Simulation summary

| formula | space group | functional | remark | calculated band-gap energy [eV] |
|---|---|---|---|---|
| ordered Na0.5Li0.5NiF3 | R3, #146 | HSE06 | - | 6.3 |
| Ti2TaBi | P4/mmm, #123 | r2SCAN | - | 0.0 |
| Li2CaUSe4 | P2/m, #10 | HSE06 | - | 2.3 |
| K2CeMnO4 | P2/m, #10 | HSE06 | - | 2.9 |
| Ba2Fe(HP2O7)(P2O7) | P1, #1 | r2SCAN+U | - | 2.9 |
| RbLa2CuSe4 | Cmcm, #63 | HSE06 | - | 1.8 |
| Ba20Ru11IrO48 | Pm, #6 | HSE06 | - | 1.5 |
| K4CdPu3O12 | Im-3m, #229 | r2SCAN | - | 0.4 |
| Rb3AuH6 | I4/mmm, #139 | r2SCAN | - | 1.6 |
| Ag2CoGaF7 | Imma | r2SCAN+U | - | 1.9 |
| Nb5Mo4Cr | P4/mmm | r2SCAN | - | 0.0 |
| Mg2FeO2(BO3) | Pbam | HSE06 | - | 3.0 |
| La3S5 | P63/mcm | r2SCAN | - | 0.0 |
| Na4RuN3 | Cc | r2SCAN | - | 0.6 |
| SrAlH4I | C2/m | HSE06 | - | 4.4 |
| HfTaNiSi2 | C2/m, #12 | r2SCAN | - | 0.0 |
| Eu3BeO5 | Pnma | HSE06 | - | 0.5 |
| KTl2SeF | P21/m | HSE06 | - | 1.6 |
| LaPtAl3 | I4mm, #107 | r2SCAN | - | 0.0 |
| C8H8O2 | P-1 | r2SCAN+rVV10 | - | 3.3 |
| Tl5Se2Cl | P4/ncc | r2SCAN+rVV10 | - | 0.6 |
| NaAlPo2 | I4/mcm | HSE06 | - | 1.4 |
| Sc2CrH6 | Fm-3m, #225 | r2SCAN | - | 0.8 |
| Mg2CdSnCl8 | P2/m | HSE06 | - | 3.7 |
| ordered Mg0.5Cd0.5NpO4 | Cmmm, #65 | HSE06 | - | 3.2 |
| TaFe5 | F-43m, #216 | r2SCAN | - | 0.0 |
| PbErCuSe3 | Pnma, #62 | HSE06 | 4f levels left out | 2.0 |
| Tl3RhO3 | P21/m | HSE06 | - | 0.5 |
| Ca2LaAg | P4mm, #99 | r2SCAN | - | 0.0 |
| Ba3YFe2O8 | P-3m1 | r2SCAN+U | - | 0.0 |
| Al2PuAmO6 | Cm, #8 | HSE06 | - | 1.5 |
| TiCuGe | I4/mmm, #139 | r2SCAN | - | 0.0 |